{"compound": "EuZnSbF", "space_group": "P4/nmm, tetragonal", "method": "GGA-PBEsol", "optical reflectance for 589 nm light [%]": 33.87, "refractive index at 589 nm": 3.699, "Im(ñ) at 589 nm": 0.542, "refractive index at 193 nm": 0.712, "Im(ñ) at 193 nm": 1.710}
{"compound": "Pd7PbAs2", "space_group": "I4/mmm", "method": "r²SCAN", "optical reflectance for 589 nm light [%]": 58.74, "refractive index at 589 nm": 2.416, "Im(ñ) at 589 nm": 3.428, "refractive index at 193 nm": 1.533, "Im(ñ) at 193 nm": 1.517}